Calculated properties

r²SCAN gives a free-standing 1.12 nm thick (110) film of W (Im-3m) (5 atomic layers, with 7 N atoms/nm² adsorbed in an ordered layer on the top face, 300 K, current along [1-1-1]) (remark: not checked against measurements) a Sharvin conductance per unit width with E_F shifted by -0.2 eV of 11.5 G₀/nm, a Sharvin conductance per unit width with E_F shifted by -0.1 eV of 11.7 G₀/nm, a Sharvin conductance per unit width with E_F shifted by +0.1 eV of 11.1 G₀/nm and a Sharvin conductance per unit width with E_F shifted by +0.2 eV of 11.4 G₀/nm.
r2SCAN on r2SCAN+rVV10 geometries gives a surface Hf atom (bonded to 3 O and 4 F, and to I of the adsorbate; 2.3 Å below the adsorbate-free surface's top heavy atom) beside intact adsorbed HfI4 on fluorinated monoclinic HfO2(-111), with 18.3 F per nm² (coverage 0.76 per nm²) (remark: the surface is metastable, as it has a lower form; at best metastable, as a reacted form is lower; a bond of the surface opens) a Bader charge on Hf in the ground state of 2.64 e.
LAK with a full core hole on r2SCAN geometries predicts that an O atom (neighbours Ga at 1.93 Å (which has 6 O), In at 2.09 Å (5 O), In at 2.12 Å (6 O)) in amorphous indium-gallium oxide (1:1 In:Ga) (defect-free quenched configuration #5, spectral broadening 1 eV, measured ZnO peak used as the energy calibration standard) (remark: such values missed their lab check; a learned potential made the glass) has an oxygen K-edge XAS onset (0.25 Mb cross-section threshold) of 531.35 eV, an O K-edge XAS centroid (528–548 eV) of 538.36 eV, a position of the 1st of 2 absorption peaks at the O K edge of 533.9 eV and an O K-edge XAS peak position (peak 2 of 2) of 541.1 eV.
optB88-vdW//rev-vdW-DF2 gives NH3* + Br* → NH2* + HBr* on Mo(321) (6.3 Br/nm² precoverage) (supercell area of 1.11 nm²) (remark: the same calculation in rev-vdW-DF2 missed its lab check on clean surfaces' barriers) a reverse activation barrier from the separately adsorbed products of 0.45 eV.
rev-vdW-DF2 predicts that the band of the Si-N stretch of NH2 bonded to Si (mixed with the motion of the slab's own bonds; the higher in wavenumber of 2 such; one mode per cell) at the reacting site after the step N-H* + HfCl4 → N-HfCl3* + HCl on a-Si3N4 with NH2 and NH surface densities of 4.3 and 4.3 nm⁻² (1.2 nm² surface cell) (remark: not checked against measurements; one small patch, and a learned potential made the glass; the product may have lower forms) has an IR intensity per cell with the field normal to the surface of 24 km/mol.
r²SCAN gives Nb_Zn-doped MgZnO2 (Pmc21) at 6.25% site fraction, 1.3×10²¹ Nb/cm³ (ordered alloy phase, periodic dopants in the neutral charge state, undoped r2SCAN lattice vectors, spin-orbit effects omitted) (remark: not checked against measurements) an electron–dopant scattering potential (rms matrix element × cell volume) for states 0.74 Å⁻¹ apart and 1.26 eV from the band edge of 39 eV Å³.
rev-vdW-DF2 predicts that the dissociation of adsorbed SiH3SiH2SiH2 into adsorbed SiH3SiH2 and SiH2 on Ni/Si-terminated NiSi(010) (lattice parameters b < a < c) (remark: not checked against measurements; an adsorbate has partly split) has an energy change of the surface reaction, each species adsorbed on its own of -0.69 eV.
LAK on r2SCAN geometries predicts that an O atom (neighbours Ga at 1.91 Å (which has 4 O), In at 2.13 Å (3 O), In at 2.20 Å (5 O); 2.96 Å from the defect) at an O vacancy holding one H (charge 0; as H on metal; the missing O was bonded to 3 In and 1 Zn; nearest metals Zn at 1.8 Å, In at 2.2 Å, In at 2.4 Å, In at 2.4 Å and Ga at 3.7 Å) in amorphous InGaZnO4 (remark: not checked against measurements; a learned potential made the glass; it may ionize in a larger cell; this form is never the stable one in HSE06) has a ¹⁷O isotropic hfcc of -52.8 MHz, a ¹⁷O HFC tensor principal value of least magnitude of -39.4 MHz, an intermediate-magnitude ¹⁷O A-tensor principal component of -39.9 MHz and a largest-magnitude principal component of the oxygen-17 hyperfine interaction of -79.1 MHz.
r2SCAN-D4//ωB97X-D3(BJ) gives the gas-phase oxidative addition Rh(CH2CHCH2)(CO) + HF → RhH(CH2CHCH2)F(CO) (remark: the same calculation in ωB97M-V missed its lab check on activation energies) an enthalpy of activation at 298 K (singlet pathway, from separated reactants) of 2.5 kJ mol⁻¹.
r2SCAN+rVV10 predicts that a surface O atom (bonded to 2 Si, and to Zr of the adsorbate; 1.3 Å below the adsorbate-free surface's top heavy atom) beside reacted Zr(NMe2)4 (split into C6H18FN3Zr (with F from the slab, on O and Si) and C2H6N (on Si)) on (101)-oriented α-cristobalite SiO2 with 4.9 × 10¹⁴ surface F atoms/cm² (coverage = 0.61/nm2) (remark: other products may be lower) has a shortest O-Si bond distance of 1.64 Å, a longest O-Si bond distance of 1.71 Å and an interatomic distance of the O-Zr bond (substrate to adsorbate) of 2.59 Å.
r2SCAN+rVV10 gives Mg_4 cluster on Ru(0001) fully covered with H occupying the fcc hollow sites (non-reacted adsorption configuration) (remark: this method missed its lab check) an E_upright/heaped − E_flat of 0.95 eV.
r2SCAN+rVV10 with HSE06 band edges gives zinc at an interstitial site in ordered AlSb0.75As0.25 (No. 215) (ordered alloy) (remark: a further charge may be stable; a charge may not be stable; a lower state may be missing) a maximum stable charge state of 2 e.
rev-vdW-DF2 gives dissociation of adsorbed TaI5 into TaI4* and I* on Si-terminated TaSi2(10-12) bearing 3.9 N(CH3)2 per nm² (supercell area of 1.53 nm²) (remark: this method missed its lab check on clean surfaces' barriers; an adsorbed state may be short-lived; it may split as it lands; the surface itself rearranges) an E_a from the adsorbed reactant of 0.47 eV.
r2SCAN ΔSCF predicts that an In atom (neighbours O at 2.07, 2.11, 2.11, 2.21 and 2.47 Å; nearest metal In at 3.05 Å; 2.14 Å from the defect) at an O vacancy (charge +2; the missing O was bonded to 3 In; nearest metals In at 2.1 Å, In at 2.1 Å, In at 2.7 Å, Zn at 3.0 Å and In at 3.8 Å) in amorphous indium-zinc oxide (5:1 In:Zn) (remark: not checked against measurements; a learned potential made the glass; without the cell's charged background, about 0.2 eV higher per unit of positive charge) has a ΔBE(In 3d) relative to the In mean in the defect-free film of 0.58 eV.
ωB97M-V/SMD//B3LYP-D4 with no outer waters predicts that the aqueous conversion of [WCl2(OH)3(H2O)]⁻ (octahedral, triplet) to [WOCl2(OH)(H2O)]⁻ (trigonal bipyramidal, singlet) (any H2O consumed or released counted as liquid water) (remark: not checked against measurements) has a change in standard Gibbs free energy at 25 °C of 45.6 kJ mol⁻¹.
LAK on r2SCAN geometries gives an O atom (bonded to 4 Zn; 2.89 Å from the defect) at an O vacancy holding one H (charge +1; as H on metal; the missing O was bonded to 1 In, 1 Ga and 2 Zn; nearest metals Zn at 1.9 Å, Zn at 2.0 Å, Ga at 2.4 Å, In at 2.4 Å and Zn at 2.9 Å) in amorphous In-Ga-Zn oxide (In:Ga:Zn = 1:3:6) (remark: such values missed their lab check; a learned potential made the glass) a ¹⁷O NMR quadrupolar coupling parameter C_Q of 1.81 MHz.
RPBE on r2SCAN geometries gives the oxygen recoil atom in Si2N2O (disilicon dinitride oxide) (sinoite structure with c < b < a, coordination 2 Si, 200-atom supercell at 0 K, recoil ≈3° away from [100], 18° from the nearest bond vector, path missing the Si atom 1.6 Å ahead by 0.5 Å, one trajectory with a 35.7 eV recoil) (remark: not checked against measurements) an excess energy of the relaxed damaged cell over the undamaged cell of 7.76 eV.
optB88-vdW on rev-vdW-DF2 geometries predicts that an ordered monolayer of the phosphonic acid C11H26NO3P (R-PO(OH)2 → RPO3H* + ½ H2, R = 11-aminoundecyl) on clean Ir(111) single-crystal surface (areal density 5.24 nm⁻², 1-molecule supercell) (remark: this kind of calculation missed its lab check; such changes were mostly too negative; noisy by about 0.05 eV) has a coating-induced work function change of -2.98 eV.
binary-encounter-Bethe (BEB) theory on Hartree-Fock orbitals with an ωB97M-V threshold predicts that gaseous GeOI2 (name: diiodooxogermanium) (remark: this method missed its lab check) has a peak total electron-impact ionisation cross-section of 13.6 Å².
r2SCAN+rVV10 gives acetic acid adsorbed on bare rutile GeO2(110) (not dissociated, surface concentration 0.93E14 cm-2) (remark: at best metastable, as a reacted form is lower in r2SCAN+rVV10) a deformation energy of the surface of 0.49 eV, an adsorbate deformation energy of 0.24 eV, an adsorbate-surface interaction energy relative to the deformed fragments of -2.34 eV and a nonlocal correlation contribution to the adsorption energy (dispersion) of -0.34 eV.
RPBE on r2SCAN geometries predicts that Na impurity in W2C (tungsten semicarbide) (No. 162) (Δμ_i ≤ 0 and vacancy E_f ≥ 0 as the only bounds on the rich limits, no limits from other compounds) (remark: the same calculation in r2SCAN missed its lab check) has an equilibrium E_a for W-vacancy-assisted diffusion from the ground-state site, W-rich of 4.49 eV and an equilibrium E_a for W-vacancy-assisted diffusion from the ground-state site, C-rich of 4.44 eV.
HSE06 on r2SCAN+rVV10 geometries gives monoclinic (P21/c) Hf0.5Zr0.5O2 with Ba on 6.25% of the cation sites and compensating vacancies on 3.12% of the O sites (clamped to the polar phase's (001) plane at 0% biaxial strain, in its own lowest orientation, one quasi-random Hf15Zr15Ba2O62 cell) (remark: not checked against measurements) an energy relative to the polar o-phase (Pca2_1) film of -28.4 meV per formula unit.
rev-vdW-DF2 predicts that the reaction Al(CH3CH(CH2)CH3)2(acac)* → Al(CH3CH(CH2)CH3)2* + acac* on Al/Cu-terminated η2-CuAl(001) (axes b < c < a) (acac: acetylacetonate) (remark: this method puts whole depositions too far uphill) has an energy change of the surface reaction, each species adsorbed on its own of 0.85 eV.
HSE gives beryllium replacing carbon in 4H-carborundum (4H polytype, charge +3, spin 1/2, on the quasi-cubic site of C, about C1 symmetry, nucleus: C with 1 Be at 1.83 Å and 4 Si at 1.89 to 1.95 Å, 4.94 Å from the atom with the most spin) an isotropic ¹³C hyperfine coupling constant of 35.7 MHz, a dipolar ¹³C hyperfine coupling constant T (A∥ = a_iso + 2T) of 6.60 MHz, an integrated spin magnetization in the atom's Voronoi volume of 0.068 electrons, a N_s↑ − N_s↓ in the atom's PAW sphere of 0.006 electrons and a N_p↑ − N_p↓ in the atom's PAW sphere of 0.033 electrons.